First-principles data

crystal & space group & method & remark & result \\
\hline
VFe3 intermetallic & Fmmm, orthorhombic & r2SCAN & doubtful & net magnetic moment 1.47 μB per atom \\
Mg2Pt intermetallic & I4/mcm, tetragonal & HSE06 & doubtful & density of states within about 0.2 eV of the Fermi level 0.164 states/eV per atom \\